Computed values

a thermal average over PBEsol's bands (fitted to HSE06's) predicts that Rb4Au3Cl in Im-3m (carriers: holes) has a hole conductivity effective mass (HSE06 bands) of 0.232 m_0.
a thermal average over PBEsol's bands (fitted to HSE06's) predicts that Y2SeS2 in P-3m1 (carriers: holes) has a hole conductivity effective mass (HSE06 bands) of 0.440 m_0.